DFT results

| Formula | Case | Method | Remark | Result |
|---|---|---|---|---|
| a-Al$_{2}$O$_{3}$ with a surface OH coverage of 7.2 per nm² | reaction [C6H6N]* + Mo(cht)(CO)3 → [C6H6N]Mo(cht)(CO)2* + CO (Mo(cht)(CO)3 = tricarbonyl(cycloheptatriene)molybdenum) at a full inhibitor layer of aniline (bound by aniline + OH* → C6H6N* + H2O; 4.5 per nm²), 1.11 nm² cell, gas at 10 Pa | transition-state theory on HSE06-D3(BJ)//r²SCAN+rVV10 | not checked against measurements; from a constrained structure, not a true saddle; one patch of a glass that a learned potential made; the slab has a lower form; with estimated vibrations | E$_{a}$(from adsorbed state, 250 °C) in the Arrhenius rate law 5.95 eV; log10 k$_{fwd}$ (k$_{fwd}$ in s⁻¹, adsorbed reactant) at 250 °C -45.5; log10 of the reactive uptake coefficient at 250 °C -58.4 |
| Σ9 (552)/(-1-12)[1-10] asymmetric tilt grain boundary in bcc Fe | - | r2SCAN meta-GGA | this method missed its lab check; r2SCAN probably overstates its magnetism | GBE (grain boundary energy) 1.331 J/m^2; excess volume per unit area 0.29 angstrom |